Computed values

- AlAs2Ga5P4 [P3m1, No. 156]: r²SCAN electron effective mass m* 0.25 m₀
- CdHgTe4Zn2 [P-4m2, No. 115]: M11-L electron effective mass m* 0.16 m₀
- AlBInP3 [Cm, No. 8]: r²SCAN electron effective mass m* 0.35 m₀
- Br3ClNa2Pd [Amm2, No. 38]: BLYP electron effective mass m* 0.74 m₀
- AgBiNa2 [Cmcm, No. 63]: TASK electron effective mass m* 0.30 m₀
- Zn5Hg3S8 [P3m1]: WC electron effective mass m* 0.10 m₀
- Cs3F3O3Te [R3, No. 146]: r2SCAN+D4 electron effective mass m* 0.66 m₀
- RbBaBi [P4/nmm]: MGGAC electron effective mass m* 0.28 m₀